Relaxed structures from a DFT study of an adlayer of atomic Ir on Ir(100)

They can include metastable forms and reference structures, such as a clean host or a free molecule. Learned potentials proposed many of the starting structures, and made any amorphous part.

A slab (Ir89), relaxed in rev-vdW-DF2 with the first 48 atoms held:
89
Lattice="10.9144 0 0 0 10.9144 0 0 0 22.5" pbc="T T F"
Ir 0 0 6
Ir 2.729 0 6
Ir 5.457 0 6
Ir 8.186 0 6
Ir 0 2.729 6
Ir 2.729 2.729 6
Ir 5.457 2.729 6
Ir 8.186 2.729 6
Ir 0 5.457 6
Ir 2.729 5.457 6
Ir 5.457 5.457 6
Ir 8.186 5.457 6
Ir 0 8.186 6
Ir 2.729 8.186 6
Ir 5.457 8.186 6
Ir 8.186 8.186 6
Ir 1.364 1.364 7.929
Ir 4.093 1.364 7.929
Ir 6.822 1.364 7.929
Ir 9.55 1.364 7.929
Ir 1.364 4.093 7.929
Ir 4.093 4.093 7.929
Ir 6.822 4.093 7.929
Ir 9.55 4.093 7.929
Ir 1.364 6.822 7.929
Ir 4.093 6.822 7.929
Ir 6.822 6.822 7.929
Ir 9.55 6.822 7.929
Ir 1.364 9.55 7.929
Ir 4.093 9.55 7.929
Ir 6.822 9.55 7.929
Ir 9.55 9.55 7.929
Ir 0 0 9.859
Ir 2.729 0 9.859
Ir 5.457 0 9.859
Ir 8.186 0 9.859
Ir 0 2.729 9.859
Ir 2.729 2.729 9.859
Ir 5.457 2.729 9.859
Ir 8.186 2.729 9.859
Ir 0 5.457 9.859
Ir 2.729 5.457 9.859
Ir 5.457 5.457 9.859
Ir 8.186 5.457 9.859
Ir 0 8.186 9.859
Ir 2.729 8.186 9.859
Ir 5.457 8.186 9.859
Ir 8.186 8.186 9.859
Ir 1.371 1.363 11.789
Ir 4.091 1.36 11.819
Ir 6.81 1.359 11.794
Ir 9.553 1.357 11.789
Ir 1.371 4.111 11.792
Ir 4.09 4.106 11.809
Ir 6.813 4.11 11.787
Ir 9.559 4.106 11.8
Ir 1.367 6.819 11.822
Ir 4.098 6.819 11.825
Ir 6.813 6.824 11.831
Ir 9.55 6.822 11.826
Ir 1.368 9.541 11.804
Ir 4.092 9.546 11.817
Ir 6.814 9.539 11.782
Ir 9.555 9.537 11.782
Ir 0.002 2.727 13.643
Ir 8.178 2.744 13.636
Ir 2.73 8.183 13.642
Ir 8.19 10.905 13.623
Ir 2.756 2.689 13.711
Ir 5.433 2.689 13.719
Ir 8.189 8.141 13.73
Ir 0.001 8.188 13.705
Ir 5.457 8.199 13.713
Ir 0.056 10.859 13.715
Ir 2.72 10.901 13.701
Ir 5.399 10.908 13.741
Ir 2.721 5.521 13.775
Ir 5.472 5.498 13.767
Ir 8.192 5.483 13.757
Ir 10.906 5.505 13.763
Ir 4.088 4.097 15.442
Ir 6.866 9.607 15.441
Ir 6.88 1.35 15.476
Ir 1.305 1.404 15.472
Ir 9.556 1.352 15.467
Ir 6.809 4.021 15.488
Ir 9.554 4.031 15.484
Ir 1.383 4.054 15.462
Ir 9.502 9.595 15.453

A slab (Ir92), relaxed in rev-vdW-DF2 with the first 48 atoms held:
92
Lattice="10.9144 0 0 0 10.9144 0 0 0 22.5" pbc="T T F"
Ir 0 0 6
Ir 2.729 0 6
Ir 5.457 0 6
Ir 8.186 0 6
Ir 0 2.729 6
Ir 2.729 2.729 6
Ir 5.457 2.729 6
Ir 8.186 2.729 6
Ir 0 5.457 6
Ir 2.729 5.457 6
Ir 5.457 5.457 6
Ir 8.186 5.457 6
Ir 0 8.186 6
Ir 2.729 8.186 6
Ir 5.457 8.186 6
Ir 8.186 8.186 6
Ir 1.364 1.364 7.929
Ir 4.093 1.364 7.929
Ir 6.822 1.364 7.929
Ir 9.55 1.364 7.929
Ir 1.364 4.093 7.929
Ir 4.093 4.093 7.929
Ir 6.822 4.093 7.929
Ir 9.55 4.093 7.929
Ir 1.364 6.822 7.929
Ir 4.093 6.822 7.929
Ir 6.822 6.822 7.929
Ir 9.55 6.822 7.929
Ir 1.364 9.55 7.929
Ir 4.093 9.55 7.929
Ir 6.822 9.55 7.929
Ir 9.55 9.55 7.929
Ir 0 0 9.859
Ir 2.729 0 9.859
Ir 5.457 0 9.859
Ir 8.186 0 9.859
Ir 0 2.729 9.859
Ir 2.729 2.729 9.859
Ir 5.457 2.729 9.859
Ir 8.186 2.729 9.859
Ir 0 5.457 9.859
Ir 2.729 5.457 9.859
Ir 5.457 5.457 9.859
Ir 8.186 5.457 9.859
Ir 0 8.186 9.859
Ir 2.729 8.186 9.859
Ir 5.457 8.186 9.859
Ir 8.186 8.186 9.859
Ir 1.363 1.365 11.836
Ir 4.092 1.365 11.836
Ir 6.82 1.365 11.836
Ir 9.549 1.365 11.836
Ir 1.363 4.074 11.792
Ir 4.092 4.074 11.792
Ir 6.82 4.074 11.792
Ir 9.549 4.074 11.792
Ir 1.362 6.822 11.792
Ir 4.091 6.822 11.792
Ir 6.82 6.822 11.792
Ir 9.548 6.822 11.792
Ir 1.363 9.57 11.792
Ir 4.092 9.57 11.792
Ir 6.821 9.57 11.792
Ir 9.549 9.57 11.792
Ir 2.727 5.451 13.672
Ir 5.456 5.451 13.672
Ir 8.185 5.451 13.672
Ir 10.913 5.451 13.672
Ir 0.001 8.193 13.672
Ir 2.729 8.193 13.672
Ir 5.458 8.192 13.672
Ir 8.186 8.193 13.672
Ir 2.727 0.027 13.772
Ir 5.455 0.028 13.773
Ir 8.184 0.028 13.773
Ir 10.913 0.028 13.773
Ir -0.001 2.702 13.774
Ir 2.728 2.702 13.773
Ir 5.456 2.702 13.773
Ir 8.185 2.701 13.773
Ir 1.364 4.147 15.513
Ir 4.093 4.147 15.513
Ir 6.822 4.147 15.513
Ir 9.55 4.147 15.513
Ir 1.364 6.822 15.506
Ir 4.092 6.822 15.506
Ir 6.821 6.822 15.506
Ir 9.549 6.822 15.506
Ir 1.365 9.496 15.513
Ir 4.093 9.496 15.513
Ir 6.822 9.497 15.513
Ir 9.55 9.496 15.513

A slab (Ir92), relaxed in rev-vdW-DF2 with the first 48 atoms held:
92
Lattice="10.9144 0 0 0 10.9144 0 0 0 22.5" pbc="T T F"
Ir 0 0 6
Ir 2.729 0 6
Ir 5.457 0 6
Ir 8.186 0 6
Ir 0 2.729 6
Ir 2.729 2.729 6
Ir 5.457 2.729 6
Ir 8.186 2.729 6
Ir 0 5.457 6
Ir 2.729 5.457 6
Ir 5.457 5.457 6
Ir 8.186 5.457 6
Ir 0 8.186 6
Ir 2.729 8.186 6
Ir 5.457 8.186 6
Ir 8.186 8.186 6
Ir 1.364 1.364 7.929
Ir 4.093 1.364 7.929
Ir 6.822 1.364 7.929
Ir 9.55 1.364 7.929
Ir 1.364 4.093 7.929
Ir 4.093 4.093 7.929
Ir 6.822 4.093 7.929
Ir 9.55 4.093 7.929
Ir 1.364 6.822 7.929
Ir 4.093 6.822 7.929
Ir 6.822 6.822 7.929
Ir 9.55 6.822 7.929
Ir 1.364 9.55 7.929
Ir 4.093 9.55 7.929
Ir 6.822 9.55 7.929
Ir 9.55 9.55 7.929
Ir 0 0 9.859
Ir 2.729 0 9.859
Ir 5.457 0 9.859
Ir 8.186 0 9.859
Ir 0 2.729 9.859
Ir 2.729 2.729 9.859
Ir 5.457 2.729 9.859
Ir 8.186 2.729 9.859
Ir 0 5.457 9.859
Ir 2.729 5.457 9.859
Ir 5.457 5.457 9.859
Ir 8.186 5.457 9.859
Ir 0 8.186 9.859
Ir 2.729 8.186 9.859
Ir 5.457 8.186 9.859
Ir 8.186 8.186 9.859
Ir 1.365 1.361 11.813
Ir 4.085 1.367 11.798
Ir 6.826 1.367 11.798
Ir 9.547 1.363 11.814
Ir 1.366 4.095 11.812
Ir 4.085 4.091 11.798
Ir 6.827 4.09 11.798
Ir 9.547 4.095 11.814
Ir 1.36 6.815 11.799
Ir 4.083 6.813 11.799
Ir 6.83 6.812 11.8
Ir 9.551 6.815 11.797
Ir 1.36 9.556 11.798
Ir 4.082 9.559 11.8
Ir 6.83 9.56 11.799
Ir 9.551 9.557 11.797
Ir 0 2.729 13.639
Ir 5.456 2.729 13.668
Ir 5.457 5.474 13.698
Ir 2.746 8.185 13.697
Ir 5.458 8.186 13.713
Ir 8.168 8.186 13.698
Ir 10.912 8.186 13.668
Ir 5.457 10.897 13.698
Ir 2.688 0.038 13.772
Ir 8.223 0.04 13.771
Ir 10.913 0.052 13.766
Ir 2.676 2.729 13.767
Ir 8.236 2.728 13.765
Ir 2.687 5.418 13.772
Ir 8.223 5.417 13.772
Ir 10.913 5.406 13.765
Ir 4.127 1.388 15.51
Ir 6.787 1.388 15.509
Ir 4.127 4.07 15.51
Ir 6.788 4.068 15.509
Ir 4.074 6.803 15.535
Ir 6.84 6.803 15.534
Ir 1.34 6.857 15.51
Ir 9.573 6.854 15.509
Ir 1.339 9.515 15.51
Ir 9.573 9.518 15.509
Ir 4.075 9.568 15.534
Ir 6.841 9.569 15.534

A slab (Ir92), relaxed in rev-vdW-DF2 with the first 48 atoms held:
92
Lattice="10.9144 0 0 0 10.9144 0 0 0 22.5" pbc="T T F"
Ir 0 0 6
Ir 2.729 0 6
Ir 5.457 0 6
Ir 8.186 0 6
Ir 0 2.729 6
Ir 2.729 2.729 6
Ir 5.457 2.729 6
Ir 8.186 2.729 6
Ir 0 5.457 6
Ir 2.729 5.457 6
Ir 5.457 5.457 6
Ir 8.186 5.457 6
Ir 0 8.186 6
Ir 2.729 8.186 6
Ir 5.457 8.186 6
Ir 8.186 8.186 6
Ir 1.364 1.364 7.929
Ir 4.093 1.364 7.929
Ir 6.822 1.364 7.929
Ir 9.55 1.364 7.929
Ir 1.364 4.093 7.929
Ir 4.093 4.093 7.929
Ir 6.822 4.093 7.929
Ir 9.55 4.093 7.929
Ir 1.364 6.822 7.929
Ir 4.093 6.822 7.929
Ir 6.822 6.822 7.929
Ir 9.55 6.822 7.929
Ir 1.364 9.55 7.929
Ir 4.093 9.55 7.929
Ir 6.822 9.55 7.929
Ir 9.55 9.55 7.929
Ir 0 0 9.859
Ir 2.729 0 9.859
Ir 5.457 0 9.859
Ir 8.186 0 9.859
Ir 0 2.729 9.859
Ir 2.729 2.729 9.859
Ir 5.457 2.729 9.859
Ir 8.186 2.729 9.859
Ir 0 5.457 9.859
Ir 2.729 5.457 9.859
Ir 5.457 5.457 9.859
Ir 8.186 5.457 9.859
Ir 0 8.186 9.859
Ir 2.729 8.186 9.859
Ir 5.457 8.186 9.859
Ir 8.186 8.186 9.859
Ir 1.365 1.39 11.805
Ir 4.094 1.389 11.806
Ir 6.821 1.39 11.805
Ir 9.55 1.39 11.806
Ir 1.364 6.796 11.805
Ir 4.093 6.796 11.806
Ir 6.822 6.796 11.806
Ir 9.55 6.795 11.806
Ir 4.093 9.55 11.761
Ir 6.822 9.55 11.761
Ir 1.365 9.55 11.761
Ir 9.55 9.55 11.76
Ir 1.365 4.093 11.891
Ir 4.093 4.094 11.892
Ir 6.821 4.093 11.89
Ir 9.55 4.092 11.892
Ir 0.001 8.191 13.617
Ir 2.728 8.19 13.618
Ir 5.458 8.19 13.618
Ir 8.186 8.189 13.618
Ir 0 10.911 13.617
Ir 2.729 10.911 13.618
Ir 5.458 10.91 13.618
Ir 8.186 10.91 13.618
Ir 0 2.72 13.81
Ir 2.728 2.72 13.811
Ir 5.457 2.718 13.812
Ir 8.187 2.72 13.812
Ir 0.001 5.466 13.812
Ir 2.729 5.466 13.812
Ir 5.457 5.466 13.811
Ir 8.186 5.466 13.811
Ir 6.822 1.056 15.549
Ir 1.364 1.051 15.552
Ir 4.092 1.053 15.551
Ir 9.55 1.053 15.551
Ir 1.364 7.13 15.55
Ir 4.093 7.132 15.551
Ir 6.822 7.134 15.553
Ir 9.551 7.133 15.55
Ir 5.457 9.548 15.808
Ir 0 9.55 15.808
Ir 2.73 9.552 15.808
Ir 8.185 9.551 15.808

A slab (Ir92), relaxed in rev-vdW-DF2 with the first 48 atoms held:
92
Lattice="10.9144 0 0 0 10.9144 0 0 0 22.5" pbc="T T F"
Ir 0 0 6
Ir 2.729 0 6
Ir 5.457 0 6
Ir 8.186 0 6
Ir 0 2.729 6
Ir 2.729 2.729 6
Ir 5.457 2.729 6
Ir 8.186 2.729 6
Ir 0 5.457 6
Ir 2.729 5.457 6
Ir 5.457 5.457 6
Ir 8.186 5.457 6
Ir 0 8.186 6
Ir 2.729 8.186 6
Ir 5.457 8.186 6
Ir 8.186 8.186 6
Ir 1.364 1.364 7.929
Ir 4.093 1.364 7.929
Ir 6.822 1.364 7.929
Ir 9.55 1.364 7.929
Ir 1.364 4.093 7.929
Ir 4.093 4.093 7.929
Ir 6.822 4.093 7.929
Ir 9.55 4.093 7.929
Ir 1.364 6.822 7.929
Ir 4.093 6.822 7.929
Ir 6.822 6.822 7.929
Ir 9.55 6.822 7.929
Ir 1.364 9.55 7.929
Ir 4.093 9.55 7.929
Ir 6.822 9.55 7.929
Ir 9.55 9.55 7.929
Ir 0 0 9.859
Ir 2.729 0 9.859
Ir 5.457 0 9.859
Ir 8.186 0 9.859
Ir 0 2.729 9.859
Ir 2.729 2.729 9.859
Ir 5.457 2.729 9.859
Ir 8.186 2.729 9.859
Ir 0 5.457 9.859
Ir 2.729 5.457 9.859
Ir 5.457 5.457 9.859
Ir 8.186 5.457 9.859
Ir 0 8.186 9.859
Ir 2.729 8.186 9.859
Ir 5.457 8.186 9.859
Ir 8.186 8.186 9.859
Ir 1.365 1.371 11.796
Ir 4.09 1.365 11.798
Ir 6.825 1.372 11.797
Ir 9.555 1.365 11.788
Ir 1.367 4.104 11.824
Ir 4.085 4.1 11.791
Ir 6.818 4.106 11.789
Ir 9.556 4.099 11.787
Ir 1.364 6.82 11.835
Ir 4.093 6.821 11.807
Ir 6.825 6.823 11.824
Ir 9.551 6.823 11.829
Ir 1.366 9.534 11.8
Ir 4.087 9.538 11.796
Ir 6.82 9.534 11.792
Ir 9.557 9.54 11.793
Ir 0.002 0.008 13.674
Ir 2.739 0.004 13.695
Ir 5.442 2.723 13.68
Ir 8.195 2.729 13.665
Ir 0.039 2.77 13.748
Ir 5.498 5.482 13.735
Ir 8.193 5.492 13.749
Ir 10.898 5.452 13.712
Ir 5.452 10.909 13.694
Ir 8.182 10.911 13.672
Ir 2.702 2.766 13.765
Ir 2.7 5.451 13.769
Ir 10.906 8.146 13.777
Ir 2.698 8.156 13.767
Ir 5.493 8.176 13.761
Ir 8.193 8.166 13.765
Ir 1.362 1.33 15.517
Ir 4.081 1.375 15.528
Ir 6.825 1.368 15.512
Ir 9.562 1.371 15.512
Ir 6.833 4.045 15.51
Ir 9.472 4.034 15.502
Ir 4.173 4.12 15.52
Ir 4.103 6.803 15.482
Ir 4.087 9.524 15.531
Ir 1.343 9.582 15.512
Ir 6.839 9.613 15.528
Ir 9.552 9.613 15.511

A slab (Ir96), relaxed in rev-vdW-DF2 with the first 48 atoms held:
96
Lattice="10.9144 0 0 0 10.9144 0 0 0 22.5" pbc="T T F"
Ir 0 0 6
Ir 2.729 0 6
Ir 5.457 0 6
Ir 8.186 0 6
Ir 0 2.729 6
Ir 2.729 2.729 6
Ir 5.457 2.729 6
Ir 8.186 2.729 6
Ir 0 5.457 6
Ir 2.729 5.457 6
Ir 5.457 5.457 6
Ir 8.186 5.457 6
Ir 0 8.186 6
Ir 2.729 8.186 6
Ir 5.457 8.186 6
Ir 8.186 8.186 6
Ir 1.364 1.364 7.929
Ir 4.093 1.364 7.929
Ir 6.822 1.364 7.929
Ir 9.55 1.364 7.929
Ir 1.364 4.093 7.929
Ir 4.093 4.093 7.929
Ir 6.822 4.093 7.929
Ir 9.55 4.093 7.929
Ir 1.364 6.822 7.929
Ir 4.093 6.822 7.929
Ir 6.822 6.822 7.929
Ir 9.55 6.822 7.929
Ir 1.364 9.55 7.929
Ir 4.093 9.55 7.929
Ir 6.822 9.55 7.929
Ir 9.55 9.55 7.929
Ir 0 0 9.859
Ir 2.729 0 9.859
Ir 5.457 0 9.859
Ir 8.186 0 9.859
Ir 0 2.729 9.859
Ir 2.729 2.729 9.859
Ir 5.457 2.729 9.859
Ir 8.186 2.729 9.859
Ir 0 5.457 9.859
Ir 2.729 5.457 9.859
Ir 5.457 5.457 9.859
Ir 8.186 5.457 9.859
Ir 0 8.186 9.859
Ir 2.729 8.186 9.859
Ir 5.457 8.186 9.859
Ir 8.186 8.186 9.859
Ir 1.363 1.367 11.801
Ir 4.091 1.367 11.801
Ir 6.82 1.367 11.801
Ir 9.548 1.367 11.801
Ir 1.362 4.096 11.801
Ir 4.091 4.096 11.801
Ir 6.82 4.096 11.801
Ir 9.548 4.096 11.801
Ir 1.363 6.825 11.801
Ir 4.091 6.824 11.801
Ir 6.82 6.825 11.801
Ir 9.548 6.825 11.801
Ir 1.363 9.553 11.801
Ir 4.091 9.553 11.801
Ir 6.82 9.553 11.801
Ir 9.548 9.553 11.801
Ir -0.001 0.002 13.741
Ir 2.728 0.002 13.741
Ir 5.456 0.003 13.741
Ir 8.184 0.003 13.741
Ir 2.727 2.732 13.741
Ir 5.456 2.732 13.741
Ir 8.185 2.731 13.741
Ir 10.913 2.731 13.741
Ir 2.727 5.46 13.741
Ir 5.456 5.46 13.741
Ir 8.185 5.46 13.741
Ir 10.913 5.46 13.741
Ir 2.728 8.188 13.741
Ir 5.456 8.188 13.741
Ir 8.185 8.189 13.741
Ir 10.913 8.189 13.741
Ir 1.364 1.365 15.572
Ir 4.092 1.366 15.571
Ir 6.821 1.365 15.572
Ir 9.55 1.365 15.572
Ir 1.364 4.094 15.572
Ir 4.093 4.094 15.572
Ir 6.821 4.094 15.572
Ir 9.55 4.094 15.572
Ir 1.364 6.823 15.572
Ir 4.093 6.822 15.572
Ir 6.821 6.823 15.572
Ir 9.55 6.823 15.572
Ir 1.364 9.551 15.572
Ir 4.092 9.55 15.572
Ir 6.821 9.551 15.572
Ir 9.55 9.551 15.572

A slab (Ir96), relaxed in rev-vdW-DF2 with the first 48 atoms held:
96
Lattice="10.9144 0 0 0 10.9144 0 0 0 22.5" pbc="T T F"
Ir 0 0 6
Ir 2.729 0 6
Ir 5.457 0 6
Ir 8.186 0 6
Ir 0 2.729 6
Ir 2.729 2.729 6
Ir 5.457 2.729 6
Ir 8.186 2.729 6
Ir 0 5.457 6
Ir 2.729 5.457 6
Ir 5.457 5.457 6
Ir 8.186 5.457 6
Ir 0 8.186 6
Ir 2.729 8.186 6
Ir 5.457 8.186 6
Ir 8.186 8.186 6
Ir 1.364 1.364 7.929
Ir 4.093 1.364 7.929
Ir 6.822 1.364 7.929
Ir 9.55 1.364 7.929
Ir 1.364 4.093 7.929
Ir 4.093 4.093 7.929
Ir 6.822 4.093 7.929
Ir 9.55 4.093 7.929
Ir 1.364 6.822 7.929
Ir 4.093 6.822 7.929
Ir 6.822 6.822 7.929
Ir 9.55 6.822 7.929
Ir 1.364 9.55 7.929
Ir 4.093 9.55 7.929
Ir 6.822 9.55 7.929
Ir 9.55 9.55 7.929
Ir 0 0 9.859
Ir 2.729 0 9.859
Ir 5.457 0 9.859
Ir 8.186 0 9.859
Ir 0 2.729 9.859
Ir 2.729 2.729 9.859
Ir 5.457 2.729 9.859
Ir 8.186 2.729 9.859
Ir 0 5.457 9.859
Ir 2.729 5.457 9.859
Ir 5.457 5.457 9.859
Ir 8.186 5.457 9.859
Ir 0 8.186 9.859
Ir 2.729 8.186 9.859
Ir 5.457 8.186 9.859
Ir 8.186 8.186 9.859
Ir 1.363 1.365 11.778
Ir 4.091 1.365 11.778
Ir 6.82 1.365 11.778
Ir 9.548 1.365 11.778
Ir 1.363 4.102 11.806
Ir 4.091 4.102 11.807
Ir 6.82 4.102 11.806
Ir 9.549 4.102 11.806
Ir 1.363 6.822 11.834
Ir 4.091 6.822 11.834
Ir 6.82 6.822 11.834
Ir 9.549 6.822 11.834
Ir 1.362 9.542 11.807
Ir 4.091 9.542 11.807
Ir 6.82 9.542 11.807
Ir 9.548 9.542 11.807
Ir 0 0.006 13.661
Ir 2.728 0.006 13.661
Ir 5.457 0.006 13.661
Ir 8.186 0.006 13.661
Ir -0.001 2.724 13.66
Ir 2.728 2.724 13.66
Ir 5.457 2.724 13.66
Ir 8.185 2.724 13.661
Ir -0.001 5.436 13.801
Ir 2.728 5.436 13.801
Ir 5.457 5.436 13.801
Ir 8.185 5.436 13.801
Ir 2.727 8.209 13.801
Ir 5.455 8.209 13.801
Ir 8.184 8.209 13.801
Ir 10.913 8.209 13.801
Ir 1.363 3.86 15.602
Ir 4.092 3.86 15.602
Ir 6.821 3.86 15.602
Ir 9.549 3.86 15.602
Ir 1.364 6.823 15.583
Ir 4.093 6.823 15.583
Ir 6.821 6.822 15.583
Ir 9.55 6.822 15.583
Ir 1.366 9.784 15.602
Ir 4.095 9.785 15.602
Ir 6.824 9.784 15.602
Ir 9.552 9.785 15.603
Ir 0 1.365 15.857
Ir 2.728 1.365 15.857
Ir 5.457 1.365 15.857
Ir 8.185 1.365 15.857
